Computed values

## germanium, P–vacancy pair, at the measured lattice, charge -2, spin 1/2, about Cs symmetry, nucleus: Ge with 4 Ge at 2.45 to 2.46 Å, 4.29 Å from the atom with the most spin, mean of 2 alike
PBEsol on HSE06 geometries results
remark: probably depends on the cell's size; sensitive to the k-mesh; the isotropic part lacks core polarization
isotropic ⁷³Ge hyperfine constant: -4.20 MHz
anisotropic ⁷³Ge hyperfine coupling constant b (A∥ = a + 2b): -1.13 MHz